At the PBEsol level, β-Sn (remark: doubtful) shows an energy relative to the Pm-3m structure of -59.39 meV/atom.
At the RPBE level, RbF (space group F-43m) shows an energy relative to the Pm-3m structure of -76.98 meV/atom.
According to r2SCAN, As (space group Im-3m, #229) (remark: doubtful: it includes the strain energy of another functional's geometry) has an energy relative to the Pm-3m structure of 468.2 meV/atom.
At the LDA level, rhombohedral BaTiO3 (space group R3m, #160) shows an energy relative to the Pm-3m structure of -1.93 meV/atom.
According to AM05, cubic PbHfO3 (Pmmm initial structure) (remark: doubtful: it includes the strain energy of another functional's geometry) has an energy relative to the Pm-3m structure of -0.01 meV/atom.
According to r2SCAN, LiNbO3 (space group P4/mbm, #127) (remark: doubtful: it includes the strain energy of another functional's geometry) has an energy relative to the Pm-3m structure of -72.02 meV/atom.
At the PBEsol level, RhGe (space group F-43m, #216) (remark: doubtful: it includes the strain energy of another functional's geometry) shows an energy relative to the Pm-3m structure of 403.7 meV/atom.
At the PBE level, CsPbBr3 (space group Amm2, #38) shows an energy relative to the Pm-3m structure of -15.79 meV/atom.